Simulation summary

Formula & Case & Theory & Remark & ¹⁷O C_Q [MHz] \\
\hline
amorphous InGaZnO4 (cooled at 270 K/ps) & O atom (bonded to 2 In and 2 Zn; 3.20 Å from the defect) at interstitial H (charge -1; as a hydroxyl; nearest metals Zn at 2.5 Å, Ga at 2.6 Å, Zn at 2.6 Å, Ga at 2.8 Å and In at 2.8 Å) & LAK on r2SCAN geometries & such values missed their lab check; a learned potential made the glass; it may ionize in a larger cell; metals trap two of the electrons, and in HSE06 such forms are almost never as stable as charge +1; the sign means little, as η is near 1 & -2.01 \\